SiC (Pbca, no. 61), start: r²SCAN, carriers: holes by G0W0 from r2SCAN, with spin-orbit coupling where it matters, averaged at 300 K, over all directions → average hole effective mass (G0W0) 0.76 m_0 [observed: SiC (6H, P63mc): hole mass = 1 m_e]